First-principles data

r2SCAN run on Ca2N on GaN(10-10) finished: interfacial energy γ = 0.42 J m⁻²